First-principles data

Within rev-vdW-DF2, GaSiN2 [No. 194] is found to have a theoretical band gap of 0.0 eV.

BaAlGeH [No. 156] was studied in r2SCAN meta-GGA, where its theoretical band gap equals 1.0 eV.

NbTi3O8 [No. 12] was studied in SCAN, where its theoretical band gap equals 0.0 eV.

thortveitite-type Y2Si2O7 (+2.25% shear deformation between [010] and [100]) was studied in GGA-PBE, where its theoretical band gap equals 4.9 eV.

Within GGA-PBEsol, Hf3IrSi4 [No. 6] is found to have a theoretical band gap of 0.0 eV.

Within HSE06@PBE, NaLi2F3 [No. 10] (-1% isotropic strain within the (010) plane) is found to have a theoretical band gap of 9.9 eV.

Within optB86b-vdW, CsBa2PI2 [P-6m2] is found to have a theoretical band gap of 1.1 eV.

Within GGA-PBE, V3PdCu3Mg [No. 99] (+2.4% isotropic strain within the (001) plane) is found to have a theoretical band gap of 0.0 eV.